DFT results

Formula  Symmetry  Case  experiment  Method  Result
BeLiRbO$_2$  Pbcm  -  -  r²SCAN+rVV10  calculated least direct gap 2.99 eV
lead(II) fluoride (PbF$_2$)  I4/mmm  -  PbF2 (phase not stated): formation enthalpy = -158.5 kcal/mol (single crystal, 298 K)  r²SCANh  formation energy -2.34 eV/atom
sodium orthostannate (Na$_4$SnO$_4$)  P$\bar{4}$3m  -  -  r²SCAN  formation energy -1.50 eV/atom
AlMgCsF$_6$  F$\bar{4}$3m  -  -  r²SCAN  volume 13.9 Å³/atom
Mn$_2$LiCsSb$_2$  I4mm  -  -  r²SCAN+rVV10  net magnetic moment 0.00 μB/atom
B2O3  P1  -  B2O3 (amorphous): optical gap = 7.2 eV  r²SCAN0  calculated band gap 11.95 eV
IrCoThSi$_2$  P4/nmm  -  -  r²SCAN  formation energy -0.91 eV/atom
defect chalcopyrite cadmium indium telluride  -  compare: elements  band gap = 1.15 eV (indirect)  RPBE  band gap in RPBE 0.92 eV
lithium metagermanate (Li$_2$GeO$_3$)  Imm2  -  -  r²SCAN  formation energy -2.08 eV/atom
SnYb$_2$F$_6$  R$\bar{3}$m  -  -  r²SCAN  volume 17.2 Å³/atom
aluminum nitride (AlN)  -  -  -  GGA-PBE  net magnetic moment 0.00 μB/atom
Mn$_2$BaN$_2$  I$\bar{4}$m2  -  -  r²SCAN  volume 15.3 Å³/atom
Li7Ag2Bi3  Imm2  -  -  r²SCAN  net magnetic moment 0.00 μB/atom
AcNiSn2  Cmcm  -  -  r²SCAN  bulk modulus 78 GPa
NaAgO$_2$H$_2$  C2/m  -  -  HSE  calculated band gap 2.94 eV
BiY$_2$O$_2$  I4/mmm  -  -  r²SCAN  density 6.89 g/cm³; energy above competing phases -62 meV/atom; cohesive energy 6.18 eV/atom; states at Fermi level 0.12 per eV per atom